Q: What does ωB97M-V/SMD//B3LYP-D4 give for the Y-O bond-breaking reaction in wet etching of Y silicate by aqueous HF (cluster model Y(OH)2(H2O)-OSi(OH)3) (3 further explicit waters, etchant at 1 mol/L, a path on which the metal first binds the new group) (remark: this method missed its lab check; the metal has fewer neighbors than in many solids, so may react far more easily than its film; the metal may hold too few waters; ωB97M-V's barriers on metals are below measured ones; forms with a further bridge, which can be much lower, were left out)?
A: The Gibbs energy barrier at 25 °C (largest rise from the reactants or any minimum reached first) is 46.1 kJ/mol and the log10 of the Eyring rate per bond in s⁻¹ (25 °C, 1 mol/L of etchant) is 4.7.

Task: estimate the ωB97M-V/C-PCM//B3LYP-D4 result for the aqueous-phase reaction of H2O with Si(SiH3)(OH)F-SiH3 (Si cluster model) that breaks the Si-Si bond (3 further explicit waters, in pure water, an alternative to the lowest path found, associative path) (remark: this method missed its lab check).
Answer: Gibbs energy barrier at 25 °C (largest rise from the reactants or any minimum reached first) 94.7 kJ/mol

Q: What does LC-ωPBE-D3(BJ)/SMD//B3LYP-D4 give for the aqueous cleavage of the Hf-O bond of Hf(OH)3-OY(OH)2(H2O) (a cluster model of doped or mixed HfO2) by OH⁻ (3 further explicit waters, etchant at 1 mol/L, hydrolysis) (remark: this method missed its lab check; the metal has fewer neighbors than in many solids, so may react far more easily than its film; the metal may hold too few waters; ωB97M-V's barriers on metals are below measured ones; forms with a further bridge, which can be much lower, were left out)?
A: The Gibbs energy barrier at 25 °C (largest rise from the reactants or any minimum reached first) is 62.8 kJ/mol and the log10 of the Eyring rate per bond in s⁻¹ (25 °C, 1 mol/L of etchant) is 1.8.

Q: What does r2SCAN-D4/SMD//B3LYP-D4 give for the breaking of the silicon-silicon bond in Si(SiH3)2(OH)-SiH3 (a molecular model of silicon) by HF under aqueous conditions (2 further explicit waters, etchant at 1 mol/L, associative path) (remark: this method missed its lab check)?
A: The Gibbs energy barrier at 25 °C (largest rise from the reactants or any minimum reached first) is 102.8 kJ/mol and the log10 of the Eyring rate per bond in s⁻¹ (25 °C, 1 mol/L of etchant) is -5.2.

Task: estimate the ωB97M-V/C-PCM//B3LYP-D4 result for the aqueous cleavage of the Si-Si bond of SiH2(OH)-SiH(SiH3)2 (a cluster model of silicon) by water (3 further explicit waters, in pure water, direct path with no adduct) (remark: this method missed its lab check).
Answer: Gibbs energy barrier at 25 °C (largest rise from the reactants or any minimum reached first) 91.3 kJ/mol and log10 of the Eyring rate per bond in s⁻¹ (25 °C, in pure water) -3.2

Q: What does ωB97M-V/SMD//B3LYP-D4 give for the aqueous oxidation of the Si-Si bond of SiHF2-SiH3 (a cluster model of silicon) by HO2⁻ (3 further explicit waters, etchant at 1 mol/L, an alternative to the lowest path found, multistep oxidation) (remark: this method missed its lab check; rough, as a constrained structure stands in for a saddle)?
A: The Gibbs energy barrier at 25 °C (largest rise from the reactants or any minimum reached first) is 74.0 kJ/mol.

Task: estimate the LC-ωPBE-D3(BJ)/SMD//B3LYP-D4 result for the aqueous cleavage of the Si-Si bond of SiH(SiH3)(OH)-SiH3 (a cluster model of silicon) by H3PO4 (3 further explicit waters, etchant at 1 mol/L, an alternative to the lowest path found, direct path with no adduct) (remark: this method missed its lab check).
Answer: Gibbs energy barrier at 25 °C (largest rise from the reactants or any minimum reached first) 123.3 kJ/mol

Task: estimate the PBE0-D3(BJ)/SMD//B3LYP-D4 result for H2SO4 attack on a Si(OSiH3)F2-OSiH3 cluster representing SiO2 with Si–O bond rupture in aqueous medium (3 further explicit waters, etchant at 1 mol/L, its parts already together, associative path) (remark: this method missed its lab check).
Answer: Gibbs energy barrier at 25 °C (largest rise from the reactants or any minimum reached first) 73.5 kJ/mol and log10 of the Eyring rate per bond in s⁻¹ (25 °C, 1 mol/L of preassociated etchant) -0.1

Q: What does PBE0-D3(BJ)/SMD//B3LYP-D4 give for the aqueous Si(OH)3-CH2CH2SiH3 + H3O⁺ acid hydrolysis reaction (Si–C cleavage, cluster model of SiC or SiCO) (3 further explicit waters, etchant at 1 mol/L, dissociative path) (remark: this method missed its lab check; probably too high, as the hydronium must stay beside the bond)?
A: The Gibbs energy barrier at 25 °C (largest rise from the reactants or any minimum reached first) is 181.5 kJ/mol and the log10 of the Eyring rate per bond in s⁻¹ (25 °C, 1 mol/L of etchant) is -19.0.

Task: estimate the ωB97M-V/C-PCM//B3LYP-D4 result for the aqueous cleavage of the Si-O bond of Si(OSiH3)3-OSiH3 (a cluster model of SiO2) by H3PO4 (3 further explicit waters, etchant at 1 mol/L, an alternative to the lowest path found, associative path) (remark: this method missed its lab check).
Answer: Gibbs energy barrier at 25 °C (largest rise from the reactants or any minimum reached first) 92.0 kJ/mol

Q: What does ωB97M-V/C-PCM//B3LYP-D4 give for F⁻ attack in aqueous solution that breaks the Si–Si bond of SiF2-Si on a (100)-type edge of a ten-atom silicon cage passivated with hydrogen (3 further explicit waters, etchant at 1 mol/L, associative path) (remark: this method missed its lab check)?
A: The Gibbs energy barrier at 25 °C (largest rise from the reactants or any minimum reached first) is 42.1 kJ/mol and the log10 of the Eyring rate per bond in s⁻¹ (25 °C, 1 mol/L of etchant) is 5.4.

Q: What does r2SCAN-D4/SMD//B3LYP-D4 give for H3PO4-induced Si–N bond rupture in SiH3–NHSiH3 (a model compound for polysilazane or hydrogen-rich nitride) in aqueous media (3 further explicit waters, etchant at 1 mol/L, an alternative to the lowest path found, associative path) (remark: this method missed its lab check; rough, as a constrained structure stands in for a saddle; ωB97M-V's Si-N barriers are far below those from measured etch rates)?
A: The Gibbs energy barrier at 25 °C (largest rise from the reactants or any minimum reached first) is 66.2 kJ/mol.

Task: estimate the ωB97M-V/SMD//B3LYP-D4 result for the aqueous oxidation of the Si-Ge bond of SiH(GeH3)(SiH3)-GeH3 (a cluster model of SiGe) by H2O2 (3 further explicit waters, etchant at 1 mol/L, an alternative to the lowest path found, one-step oxidation) (remark: this method missed its lab check; ωB97M-V's barriers for Ge and SiGe are far above those from measured etch rates).
Answer: Gibbs energy barrier at 25 °C (largest rise from the reactants or any minimum reached first) 149.3 kJ/mol

Task: estimate the r2SCAN-D4/SMD//B3LYP-D4 result for the aqueous oxidation of the Si-Si bond of SiF-Si under the dimer of a nine-atom cage cut from Si(100) and capped with H (a cluster model of silicon) by HO2⁻ (3 further explicit waters, etchant at 1 mol/L, multistep oxidation) (remark: this method missed its lab check).
Answer: Gibbs energy barrier at 25 °C (largest rise from the reactants or any minimum reached first) 23.9 kJ/mol and log10 of the Eyring rate per bond in s⁻¹ (25 °C, 1 mol/L of etchant) 8.6

Q: What does PBE0-D3(BJ)/SMD//B3LYP-D4 give for Si–C bond cleavage in the SiC or SiCO cluster model Si(CH2SiH3)2F-CH2SiH3 by F⁻ in aqueous solution (3 further explicit waters, etchant at 1 mol/L, associative path) (remark: this method missed its lab check)?
A: The Gibbs energy barrier at 25 °C (largest rise from the reactants or any minimum reached first) is 162.3 kJ/mol and the log10 of the Eyring rate per bond in s⁻¹ (25 °C, 1 mol/L of etchant) is -15.6.

Q: What does ωB97M-V/C-PCM//B3LYP-D4 give for the aqueous cleavage of the Si-C bond of Si(OH)3-CH2NH2 (a cluster model of a low-k film, as made or after a plasma) by F⁻ (3 further explicit waters, etchant at 1 mol/L, associative path) (remark: this method missed its lab check)?
A: The Gibbs energy barrier at 25 °C (largest rise from the reactants or any minimum reached first) is 106.3 kJ/mol and the log10 of the Eyring rate per bond in s⁻¹ (25 °C, 1 mol/L of etchant) is -5.8.

Task: estimate the ωB97M-V/C-PCM//B3LYP-D4 result for the aqueous cleavage of the Si-Si bond of Si(BH3⁻)(SiH3)(OH)-SiH3 (a cluster model of silicon with boron) by water (3 further explicit waters, in pure water, an alternative to the lowest path found, direct path with no adduct) (remark: this method missed its lab check).
Answer: Gibbs energy barrier at 25 °C (largest rise from the reactants or any minimum reached first) 122.4 kJ/mol

Q: What does LC-ωPBE-D3(BJ)/SMD//B3LYP-D4 give for the aqueous cleavage of the Ge-Ge bond of Ge(GeH3)(OH)2-GeH3 (a cluster model of germanium) by HF with HCl (3 further explicit waters, etchant at 1 mol/L, its parts already together, an alternative to the lowest path found, associative path) (remark: this method missed its lab check; ωB97M-V's barriers for Ge and SiGe are far above those from measured etch rates)?
A: The Gibbs energy barrier at 25 °C (largest rise from the reactants or any minimum reached first) is 160.3 kJ/mol.

Task: estimate the ωB97M-V/SMD//B3LYP-D4 result for the aqueous cleavage of the Si-O bond of Si(CH2NH2)(OH)2-OSiH3 (a cluster model of a low-k film or a silane's monolayer) by HF2⁻ (3 further explicit waters, etchant at 1 mol/L, associative path) (remark: this method missed its lab check).
Answer: Gibbs energy barrier at 25 °C (largest rise from the reactants or any minimum reached first) 48.9 kJ/mol and log10 of the Eyring rate per bond in s⁻¹ (25 °C, 1 mol/L of etchant) 4.2

Task: estimate the r2SCAN-D4/SMD//B3LYP-D4 result for Si–O bond cleavage by H2O in the PSG cluster model Si(OH)3-OPO(OH)2 in aqueous solution (3 further explicit waters, in pure water, associative path) (remark: this method missed its lab check).
Answer: Gibbs energy barrier at 25 °C (largest rise from the reactants or any minimum reached first) 43.8 kJ/mol and log10 of the Eyring rate per bond in s⁻¹ (25 °C, in pure water) 5.1

Task: estimate the PBE0-D3(BJ)/SMD//B3LYP-D4 result for aqueous Si–Si bond cleavage in SiH2(SiH3)-SiH3 (a cluster model of silicon) by H2O with the assistance of NH3 (3 further explicit waters, etchant at 1 mol/L, associative path) (remark: this method missed its lab check).
Answer: Gibbs energy barrier at 25 °C (largest rise from the reactants or any minimum reached first) 81.7 kJ/mol and log10 of the Eyring rate per bond in s⁻¹ (25 °C, 1 mol/L of etchant) -1.5

Task: estimate the LC-ωPBE-D3(BJ)/SMD//B3LYP-D4 result for the aqueous cleavage of the Si-N bond of Si(NH2)(OH)2-NHSiH3 (a cluster model of silicon nitride) by F⁻ (3 further explicit waters, etchant at 1 mol/L, an alternative to the lowest path found, associative path) (remark: this method missed its lab check; ωB97M-V's Si-N barriers are far below those from measured etch rates).
Answer: Gibbs energy barrier at 25 °C (largest rise from the reactants or any minimum reached first) 77.2 kJ/mol

Task: estimate the ωB97M-V/SMD//B3LYP-D4 result for the aqueous cleavage of the Hf-N bond of Hf(NH2)3-NHHf(NH2)3 (a cluster model of a nitrogen-rich nitride of Hf) by water (3 further explicit waters, in pure water, hydrolysis) (remark: this method missed its lab check; the metal has fewer neighbors than in many solids, so may react far more easily than its film; the metal may hold too few waters; ωB97M-V's barriers on metals are below measured ones; forms with a further bridge, which can be much lower, were left out).
Answer: Gibbs energy barrier at 25 °C (largest rise from the reactants or any minimum reached first) 54.9 kJ/mol and log10 of the Eyring rate per bond in s⁻¹ (25 °C, in pure water) 3.2

Q: What does ωB97M-V/C-PCM//B3LYP-D4 give for the cleavage of the Si–O bond by aqueous HF2⁻ in the Si(OH)F2-OSiH3 cluster model of SiO2 (6 further explicit waters, etchant at 1 mol/L, an alternative to the lowest path found, associative path) (remark: this method missed its lab check)?
A: The Gibbs energy barrier at 25 °C (largest rise from the reactants or any minimum reached first) is 40.4 kJ/mol.

Task: estimate the r2SCAN-D4/SMD//B3LYP-D4 result for the aqueous cleavage of the Si-O bond of Si(OSiH3)2F-OSiH3 (a cluster model of SiO2) by HF2⁻ (3 further explicit waters, etchant at 1 mol/L, a second alternative to the lowest path found, associative path) (remark: this method missed its lab check).
Answer: Gibbs energy barrier at 25 °C (largest rise from the reactants or any minimum reached first) 47.2 kJ/mol

Task: estimate the DLPNO-CCSD(T)/CBS//B3LYP-D4 plus ωB97M-V/SMD solvation result for F⁻ attack on a Si(OH)3-OSi(OH)3 cluster representing SiO2 with Si–O bond rupture in aqueous medium (3 further explicit waters, etchant at 1 mol/L, associative path) (remark: this method missed its lab check).
Answer: Gibbs energy barrier at 25 °C (largest rise from the reactants or any minimum reached first) 52.8 kJ/mol and log10 of the Eyring rate per bond in s⁻¹ (25 °C, 1 mol/L of etchant) 3.5

Task: estimate the LC-ωPBE-D3(BJ)/SMD//B3LYP-D4 result for the cleavage of the SiH-Si bond beneath the dimer of the H-capped Si9 cage model of Si(100) by HF2⁻ in water (3 further explicit waters, etchant at 1 mol/L, direct path with no adduct) (remark: this method missed its lab check; a lower path may exist).
Answer: Gibbs energy barrier at 25 °C (largest rise from the reactants or any minimum reached first) 137.3 kJ/mol and log10 of the Eyring rate per bond in s⁻¹ (25 °C, 1 mol/L of etchant) -11.3

Task: estimate the LC-ωPBE-D3(BJ)/SMD//B3LYP-D4 result for aqueous-phase Si–C bond cleavage by H2O in a Si(CH3)2(OH)-CH3 cluster model of low-k organosilicate glass (3 further explicit waters, in pure water, dissociative path) (remark: this method missed its lab check).
Answer: Gibbs energy barrier at 25 °C (largest rise from the reactants or any minimum reached first) 203.8 kJ/mol and log10 of the Eyring rate per bond in s⁻¹ (25 °C, in pure water) -22.9

Task: estimate the r2SCAN-D4/SMD//B3LYP-D4 result for H3PO4-induced splitting of SiF3-OSi(OH)3 (SiO2 model cluster) at its Si–O bond with H3O⁺ as co-reactant under aqueous conditions (3 further explicit waters, etchant at 1 mol/L, its parts already together, an alternative to the lowest path found, associative path) (remark: this method missed its lab check).
Answer: Gibbs energy barrier at 25 °C (largest rise from the reactants or any minimum reached first) 44.8 kJ/mol

Q: What does r2SCAN-D4/SMD//B3LYP-D4 give for the aqueous cleavage of the Si-N bond of Si(OH)2-NH in the ring Si(OH)2NH(SiH2NH)3 (a cluster model of silicon nitride) by F⁻ (3 further explicit waters, etchant at 1 mol/L, an alternative to the lowest path found, associative path) (remark: this method missed its lab check; ωB97M-V's Si-N barriers are far below those from measured etch rates)?
A: The Gibbs energy barrier at 25 °C (largest rise from the reactants or any minimum reached first) is 64.0 kJ/mol.

Task: estimate the r2SCAN-D4/SMD//B3LYP-D4 result for Ti–N bond breaking by HF(aq) aided by H3O⁺(aq) at an oxidized titanium nitride surface (cluster model: TiF3-NH2) (3 further explicit waters, etchant at 1 mol/L, its parts already together, a path on which the metal first binds the new group) (remark: this method missed its lab check; the metal has fewer neighbors than in many solids, so may react far more easily than its film; the metal may hold too few waters; ωB97M-V's barriers on metals are below measured ones).
Answer: Gibbs energy barrier at 25 °C (largest rise from the reactants or any minimum reached first) 59.3 kJ/mol and log10 of the Eyring rate per bond in s⁻¹ (25 °C, 1 mol/L of preassociated etchant) 2.4

Task: estimate the r2SCAN-D4/SMD//B3LYP-D4 result for the aqueous cleavage of the Ge-Si bond of Ge(OSiH3)(SiH3)2-SiH3 (a cluster model of SiGe under its native oxide) by HF2⁻ (3 further explicit waters, etchant at 1 mol/L, associative path) (remark: this method missed its lab check; ωB97M-V's barriers for Ge and SiGe are far above those from measured etch rates).
Answer: Gibbs energy barrier at 25 °C (largest rise from the reactants or any minimum reached first) 142.2 kJ/mol and log10 of the Eyring rate per bond in s⁻¹ (25 °C, 1 mol/L of etchant) -12.1